{"formula": "lanthanum gold sulfide (LaAuS2)", "sg": "R-3m", "case": "cadmium replacing gold (Cd_Au), 1 of 7 replaced", "xc": "r2SCAN", "total spin magnetic moment of the cell [μ_B]": 0.999, "maximum atom-resolved spin moment [μ_B]": 0.213}
{"formula": "Ag2CdSiSe4", "sg": "I-42m", "case": "platinum replacing silver (Pt_Ag), 1 of 8 replaced", "xc": "r²SCANh", "remark": "doubtful", "total spin magnetic moment of the cell [μ_B]": 0.996, "maximum atom-resolved spin moment [μ_B]": 0.448}
{"formula": "chalcopyrite CuAlTe2", "case": "nickel replacing aluminum (Ni_Al), x_Ni = 10%", "xc": "r²SCAN+rVV10", "remark": "doubtful: the moment doesn't fit the electron count, so bands are partly filled on this k-mesh", "total spin magnetic moment of the cell [μ_B]": 2.768, "maximum atom-resolved spin moment [μ_B]": 1.174}
{"formula": "barium tungsten oxide (Ba3W2O9)", "sg": "R-3c", "case": "cerium replacing tungsten (Ce_W), 1 of 4 replaced", "xc": "optPBE-vdW", "total spin magnetic moment of the cell [μ_B]": 2, "maximum atom-resolved spin moment [μ_B]": 0.330}
{"formula": "barium iron lead oxide (Ba3Fe2PbO9)", "sg": "P-3m1", "case": "neutral vacancy on the oxygen sublattice (V_O) (next to 2 Fe), 30-atom simulation cell", "xc": "HISS", "total spin magnetic moment of the cell [μ_B]": 18, "maximum atom-resolved spin moment [μ_B]": 3.958}
{"formula": "n = 2 Ruddlesden–Popper Sr3Ti2O7", "case": "iridium replacing strontium (Ir_Sr) (9-fold site), 1 of 12 replaced", "xc": "r2SCAN", "total spin magnetic moment of the cell [μ_B]": 1, "maximum atom-resolved spin moment [μ_B]": 0.539}
{"formula": "sodium cadmium tin oxide (Na2CdSnO4)", "sg": "P2/m", "case": "neutral sodium antisite on the tin site (Na_Sn), 32-atom simulation cell", "xc": "r²SCAN+D3(BJ)", "total spin magnetic moment of the cell [μ_B]": 3, "maximum atom-resolved spin moment [μ_B]": 0.469}
{"formula": "Sr3SiO5", "sg": "P4/ncc", "case": "Ag substituting for Sr (6-fold site), 1 in 12", "xc": "r²SCAN+D4", "total spin magnetic moment of the cell [μ_B]": 1, "maximum atom-resolved spin moment [μ_B]": 0.360}
{"formula": "Ti3SiO8", "sg": "Cm", "case": "neutral Ti interstitial, 36-atom cell", "xc": "r2SCAN", "total spin magnetic moment of the cell [μ_B]": 2, "maximum atom-resolved spin moment [μ_B]": 0.939}
{"formula": "GeSb2Te4", "sg": "R3m", "case": "palladium replacing germanium (Pd_Ge), 1 of 7 replaced", "xc": "vdW-DF-cx", "total spin magnetic moment of the cell [μ_B]": 0.001, "maximum atom-resolved spin moment [μ_B]": 0.000}
{"formula": "Cd2Zn2Se3Te", "sg": "Pm", "case": "arsenic replacing selenium (As_Se) (site 5 of 6), 1 of 12 replaced", "xc": "r2SCAN", "remark": "doubtful", "total spin magnetic moment of the cell [μ_B]": 0.333, "maximum atom-resolved spin moment [μ_B]": 0.109}
{"formula": "Cd3ZnS2Se2", "sg": "Cmm2", "case": "antimony replacing selenium (Sb_Se), 1 of 8 replaced", "xc": "r2SCAN", "total spin magnetic moment of the cell [μ_B]": 1, "maximum atom-resolved spin moment [μ_B]": 0.263}
{"formula": "spinel Mg2SiO4", "case": "hydrogen replacing oxygen (H_O), 1 of 32 replaced", "xc": "PBEsol", "total spin magnetic moment of the cell [μ_B]": 1, "maximum atom-resolved spin moment [μ_B]": 0.044}
{"formula": "calcium ruthenium oxide (CaRu2O6)", "sg": "P-31m", "case": "neutral vacancy on the oxygen sublattice (V_O), 27-atom simulation cell", "xc": "PBEsol", "remark": "doubtful: the moment doesn't fit the electron count, so bands are partly filled on this k-mesh", "total spin magnetic moment of the cell [μ_B]": 1.221, "maximum atom-resolved spin moment [μ_B]": 0.399}
{"formula": "MgSiO3 post-perovskite", "sg": "Cmcm", "case": "niobium replacing magnesium (Nb_Mg), 1 of 12 replaced", "xc": "PBEsol", "total spin magnetic moment of the cell [μ_B]": 1, "maximum atom-resolved spin moment [μ_B]": 0.559}
{"formula": "barium lead sulfide (BaPb2S3)", "sg": "P-3m1", "case": "phosphorus replacing sulfur (P_S) (next to 3 Ba and 3 Pb), x_P = 8.33%", "xc": "N12", "remark": "doubtful: the moment doesn't fit the electron count, so bands are partly filled on this k-mesh", "total spin magnetic moment of the cell [μ_B]": 0.667, "maximum atom-resolved spin moment [μ_B]": 0.088}
{"formula": "SnGeSi2O8", "sg": "P2/m", "case": "neutral vacancy on the silicon sublattice (V_Si), 48-atom simulation cell", "xc": "r²SCAN+rVV10", "total spin magnetic moment of the cell [μ_B]": 4, "maximum atom-resolved spin moment [μ_B]": 0.680}
{"formula": "ordered Ga0.25Al0.75As", "sg": "P3m1", "case": "neutral vacancy on the aluminum sublattice (V_Al) (site 5 of 6), 64-atom simulation cell", "xc": "r2SCAN", "remark": "doubtful: the moment doesn't fit the electron count, so bands are partly filled on this k-mesh", "total spin magnetic moment of the cell [μ_B]": 1.193, "maximum atom-resolved spin moment [μ_B]": 0.313}
{"formula": "barium vanadium oxide (Ba2V3O9)", "sg": "P21", "case": "niobium replacing vanadium (Nb_V) (site 3 of 3), 1 of 6 replaced", "xc": "r²SCAN+D3(BJ)", "total spin magnetic moment of the cell [μ_B]": 2, "maximum atom-resolved spin moment [μ_B]": 1.533}
{"formula": "K3SiF7", "sg": "P4/mbm", "case": "neutral F vacancy (3-fold site), 44-atom cell", "xc": "WC", "total spin magnetic moment of the cell [μ_B]": 1}
{"formula": "MgZn7O8", "sg": "C2", "case": "neutral Zn vacancy (site 4 of 4), 32-atom cell", "xc": "rev-vdW-DF2", "remark": "doubtful: the moment doesn't fit the electron count, so bands are partly filled on this k-mesh", "total spin magnetic moment of the cell [μ_B]": 1.799, "maximum atom-resolved spin moment [μ_B]": 0.233}
{"formula": "intermetallic TaMnGa2", "sg": "P4/mmm", "case": "neutral manganese antisite on the gallium site (Mn_Ga), 32-atom simulation cell", "xc": "r2SCAN", "remark": "doubtful", "total spin magnetic moment of the cell [μ_B]": 29.54}
{"formula": "chalcopyrite CuGaSe2", "case": "titanium replacing copper (Ti_Cu), 1 of 8 replaced", "xc": "PBEsol", "remark": "doubtful: the moment doesn't fit the electron count, so bands are partly filled on this k-mesh", "total spin magnetic moment of the cell [μ_B]": 2.19, "maximum atom-resolved spin moment [μ_B]": 1.287}
{"formula": "Sr2SbBr", "sg": "R-3m", "case": "tin replacing antimony (Sn_Sb), 1 of 7 replaced", "xc": "M05-2X", "total spin magnetic moment of the cell [μ_B]": 1, "maximum atom-resolved spin moment [μ_B]": 0.334}